formula  symmetry  system  method  calculated E_gap [eV]
RbPbIBr2  Cmc21  -  PBE0  4.2
K5CoSeO2  P4/mmm  -  AM05+U+SOC  1.4
Pt2SrAs  I-42d  -  r²SCAN+SOC  0.0
SiH8  I-4m2  under 2 GPa pressure  DD-RSH-CAM  10.3